- La2ScPt2 [P4/mbm]: r²SCAN density of states within about 0.4 eV of the Fermi level 0.970 states/eV per atom
- NbWMoS6 [P3m1], vanadium incorporated on the Nb sublattice, 1 in 4: r2SCAN+D3(BJ)-ATM density of states within about 0.4 eV of the Fermi level 0.152 states/eV per atom, spin polarisation near the Fermi level -6.52 %, net spin moment of the cell 2.187 μB, largest spin moment on one atom 1.295 μB
- SrCoSi [P4/nmm]: PBEsol density of states within about 0.4 eV of the Fermi level 0.615 states/eV per atom
- Cu3Al [Pmmn]: MS-B86bl density of states within about 0.4 eV of the Fermi level 0.307 states/eV per atom
- Hf3Ni4Ge2Si2 [C2/m], In incorporated on the Si sublattice, 1 in 6: PBEsol density of states within about 0.4 eV of the Fermi level 0.409 states/eV per atom
- Hf3Si2 [P4/mbm], Pb incorporated on the Hf sublattice (6-fold site), 1 in 18: r2SCAN+SOC density of states within about 0.4 eV of the Fermi level 0.548 states/eV per atom
- V6SnGe [Pm-3]: HISS density of states within about 0.4 eV of the Fermi level 0.800 states/eV per atom
- Cr2Rh3 [I4/mmm], neutral Cr-on-Rh antisite defect (next to 4 Cr and 8 Rh), 25-atom cell: PBEsol density of states within about 0.4 eV of the Fermi level 1.118 states/eV per atom, spin polarisation near the Fermi level 0.65 %, net spin moment of the cell 1.761 μB, largest spin moment on one atom 1.498 μB
- Ba2Pd6SnP [R-3m]: r2SCAN+SOC (remark: doubtful: the average over energy may be far from the value at the Fermi level itself, and can even change the other way) density of states within about 0.4 eV of the Fermi level 0.368 states/eV per atom
- MoRh7 [Fm-3m]: vdW-DF-cx density of states within about 0.4 eV of the Fermi level 1.166 states/eV per atom
- Y3CoAl3Si2 [P31m], neutral Co-on-Al antisite, 27-atom cell: PBEsol density of states within about 0.4 eV of the Fermi level 0.487 states/eV per atom, spin polarisation near the Fermi level -12.05 %, net spin moment of the cell 1.516 μB, largest spin moment on one atom 1.060 μB
- VSiTe [P4/nmm], Se incorporated on the Te sublattice, 1 in 8: r2SCAN+D3(BJ) density of states within about 0.4 eV of the Fermi level 0.542 states/eV per atom
- Sc2Ru12P7 [P-6], neutral P vacancy (5-fold site), 42-atom cell: r2SCAN+SOC density of states within about 0.4 eV of the Fermi level 0.579 states/eV per atom
- Na4TcO5 [I4]: AM05 density of states within about 0.4 eV of the Fermi level 0.481 states/eV per atom
- TiAl2 [P6_3/mmc]: PBEsol density of states within about 0.4 eV of the Fermi level 0.506 states/eV per atom
- rock-salt InTe: HSE06 (remark: doubtful: the k-mesh, or the interpolation on it, may be too coarse) density of states within about 0.4 eV of the Fermi level 0.418 states/eV per atom
- A15 V3Ge [Pm-3n], Rh incorporated on the Ge sublattice, 1 in 8: PBEsol density of states within about 0.4 eV of the Fermi level 1.140 states/eV per atom
- B2 CoGa, Re incorporated on the Co sublattice, 1 in 16: PBEsol density of states within about 0.4 eV of the Fermi level 0.558 states/eV per atom
- YZr2N3 [P-3m1]: r²SCAN density of states within about 0.4 eV of the Fermi level 0.280 states/eV per atom
- AlB2-type YbB2, Ga incorporated on the B sublattice, 1 in 36: HSE06 (remark: doubtful) density of states within about 0.4 eV of the Fermi level 0.461 states/eV per atom
- NbRhPtCu [I-4m2], Pd incorporated on the Rh sublattice, 1 in 8: r2SCAN+rVV10 density of states within about 0.4 eV of the Fermi level 0.394 states/eV per atom
- La2Ni4AgP3 [P-4m2], neutral Ni vacancy (site 1 of 3), 30-atom cell: PBEsol density of states within about 0.4 eV of the Fermi level 0.542 states/eV per atom
- Ti5CuSb3 [P6_3/mcm]: PBEsol density of states within about 0.4 eV of the Fermi level 0.738 states/eV per atom
- Pd7BiAs2 [Fmmm]: r²SCAN density of states within about 0.4 eV of the Fermi level 0.442 states/eV per atom